Simulation summary

| compound | space group | system | theory | remark | result |
|---|---|---|---|---|---|
| LiNb$_2$O$_5$ | Cmcm | - | r2SCAN meta-GGA | - | λ$_{ep}$ 0.24; partial λ of the lowest three phonon branches relative to λ$_{tot}$ 7 %; superconducting T$_c$ 0.00 K; superconducting critical temperature T$_c$ (anisotropic calculation) 0.00 K; phonon-enhanced Sommerfeld coefficient 3.2 mJ/(K² mol of formula units); spin-summed Fermi-level DOS 0.14 per eV per atom |
| Ba$_3$MgRhO$_6$ | R$\bar{3}$c | - | PBEsol+U | - | static dielectric constant 16.2 |
| ordered SrTe$_{0.5}$S$_{0.5}$ | R$\bar{3}$m | n-type carriers | HSE06 with spin–orbit coupling | - | peak thermoelectric power factor per relaxation time at 300 K 10 ×10¹⁰ W/(m K² s); peak thermoelectric power factor per relaxation time at 600 K 28 ×10¹⁰ W/(m K² s); peak thermoelectric power factor per relaxation time at 900 K 50 ×10¹⁰ W/(m K² s) |
| CdSnF6 | R-3 | - | r2SCAN meta-GGA | - | formation energy per atom -2.65 eV atom⁻¹ |
| Gd2S3 | Pnma | at 300 K | r2SCAN meta-GGA | - | κ$_{lat}$ 2.5 W/mK; k$_L$ (no isotope scattering) 2.5 W/mK; lattice thermal conductivity κ$_L$ for 100 nm grains 1.9 W/mK; phonon thermal diffusivity 1.4 mm²/s; ρc_v 1.73 MJ/(m³ K); specific-heat-weighted anharmonic phonon linewidth in percent of frequency 2.2 |
| Y2FeCrO6 | P21/c | - | r2SCAN+U | without LO-TO splitting | highest-frequency Γ mode without LO–TO splitting 673 cm^-1 |
| Ag$_2$BiInS$_4$ | Pmn2$_1$ | absolute temperature 300 K | r2SCAN+rVV10 | - | ω at 50% κ$_{ph}$ accumulation (100 nm grains) 30 cm^-1; ω at 90% κ$_{ph}$ accumulation (100 nm grains) 169 cm^-1 |
| LaCrWO$_6$ | P$\bar{3}$1c | - | r2SCAN+U | without LO-TO splitting | highest-frequency Γ mode without LO–TO splitting 802 cm^-1 |